Computed values

| formula | space group | observed | theory | theoretical band gap E_g [eV] |
|---|---|---|---|---|
| tetragonal ordered TlGeCl₁.₅Br₁.₅ | P4̄m2 | - | HSE06@PBE | 0.69 |
| zinc-blende niobium nitride | F4̄3m | NbN (phase not stated): band gap = 0 eV (a metal, no gap) | PW91 | 0.00 |